Computed values

Cr2 Mn1 Nb1 O8 (space group Cmmm, orthorhombic) by r2SCAN+U → calculated band gap 0.20 eV
C12H24Cl2CuN4O18Sr2 (space group P-1, triclinic) by HSE06 → calculated band gap 3.66 eV